Calculated properties

vdW-DF run on tetragonal ordered Hf0.25Ti0.75O2 [P422, no. 89] finished: calculated VBM–CBM gap = 2.3 eV
HSE06 hybrid DFT run on Hf2FeIr3 [Cmmm], +1.5% uniaxial strain along [001] finished: magnetic moment per atom = 0.5 Bohr magnetons per atom
r2SCAN meta-GGA run on tetragonal AuCuAs2O2Se2 [P-4m2, no. 115] finished: atomic volume = 16 Å³ per atom
r2SCAN meta-GGA run on Sc3Se2S2 [C2/m], +1% uniaxial strain along [010] finished: lattice parameter a = 13.92 Å, lattice constant b = 3.834 Å, lattice parameter c = 6.561 Å, theoretical density = 3.773 g/cm^3, average nearest-neighbor distance ⟨d_NN⟩ = 2.612 Å, minimum distance from Sc to its nearest neighbors = 2.556 Å